Calculations on Ti3CN2 (P-3m1) ((0001)-plane biaxial strain: +1%) with GFN1-xTB (tight binding) yield a volume of 9.5 Å³ per atom.
Calculations on PbZrBa2O6 (P4/mmm) (+2% strain along [110], no Poisson relaxation) with PBEsol yield a mean distance to the nearest neighbour of 2.288 Å, a shortest distance from O to its first shell of neighbours of 2.060 Å and a longest distance from O to its first shell of neighbours of 2.160 Å.